the aqueous equilibrium [Zr(OH)2(H2O)6]²⁺ + H2O2 ⇌ [Zr(O2)(H2O)6]²⁺ + 2 H2O (ligand, in any protonation state: peroxide) was studied in PBE0-D3(BJ)/SMD//B3LYP-D4 with no outer waters (remark: not checked against measurements, and ωB97M-V/SMD's mean absolute error on binding constants is 8.1 log units), where its log10(K_eq) at T = 25 °C equals 6.6. Within PBE0-D3(BJ)/SMD//B3LYP-D4 with no outer waters, [WO(O₂)₂(OH)(H₂O)]⁻ + H₂O₂ = [WO(HO₂)(O₂)₂(H₂O)]⁻ + H₂O (aqueous) (ligand, in any protonation state: peroxide) (remark: not checked against measurements, and ωB97M-V/SMD's mean absolute error on binding constants is 8.1 log units; a structure keeps a stray imaginary mode) is found to have a log10(K_eq) at T = 25 °C of -1.2. the aqueous-phase complexation reaction Ti(OH)₄(H₂O)₂ + C₄H₄O₄ ⇌ TiO(C₄H₂O₄)(H₂O)₃ + 2 H₂O (ligand, in any protonation state: maleate) was studied in ωB97M-V/SMD//B3LYP-D4 with 12 explicit outer waters plus a DLPNO-CCSD(T) correction found without them (remark: not checked against measurements, and ωB97M-V/SMD's mean absolute error on binding constants is 1.8 log units), where its log10(K_eq) at T = 25 °C equals 14.3. Within ωB97M-V/SMD//B3LYP-D4 with 12 explicit outer waters, the ligand-exchange equilibrium [Zr(OH)₄(H₂O)₂] + C₂H₄O₂ ⇌ [Zr(C₂H₃O₂)(OH)₃(H₂O)₂] + H₂O in water (ligand, in any protonation state: acetate) (remark: not checked against measurements, and ωB97M-V/SMD's mean absolute error on binding constants is 1.8 log units) is found to have a log10(K_eq) at T = 25 °C of 4.7 and a ΔG° of reaction at 25 °C of -26.8 kJ/mol. Within ωB97M-V/SMD//B3LYP-D4 with 12 explicit outer waters plus a DLPNO-CCSD(T) correction found without them, [GeF₅(OH)]2- + HF = [GeF₆]2- + H₂O (aqueous) (remark: not checked against measurements, and ωB97M-V/SMD's mean absolute error on binding constants is 1.8 log units) is found to have a log10(K_eq) at T = 25 °C of 4.4. Within ωB97M-V/SMD//B3LYP-D4 with 12 explicit outer waters, the aqueous equilibrium [VO2(H2O)4]⁺ + Cl⁻ + H⁺ ⇌ [VOCl(OH)(H2O)3]⁺ + H2O (remark: not checked against measurements, and ωB97M-V/SMD's mean absolute error on binding constants is 1.8 log units) is found to have a log10(K_eq) at T = 25 °C of -5.2 and a ΔG° of reaction at 25 °C of 29.7 kJ/mol. the aqueous equilibrium [Sb(OH)6]⁻ + H2O2 ⇌ [Sb(HO2)(OH)5]⁻ + H2O (ligand, in any protonation state: peroxide) was studied in LC-ωPBE-D3(BJ)/SMD//B3LYP-D4 with no outer waters (remark: not checked against measurements, and ωB97M-V/SMD's mean absolute error on binding constants is 8.1 log units), where its log10(K_eq) at T = 25 °C equals -0.7. the aqueous equilibrium [Si(OH)4] + C2H6O2 ⇌ [Si(C2H5O2)(OH)3] + H2O (ligand, in any protonation state: ethylene glycol) was studied in ωB97M-V/SMD//B3LYP-D4 with no outer waters (remark: not checked against measurements, and ωB97M-V/SMD's mean absolute error on binding constants is 8.1 log units), where its log10(K_eq) at T = 25 °C equals -1.7 and its ΔG° of reaction at 25 °C equals 9.9 kJ/mol.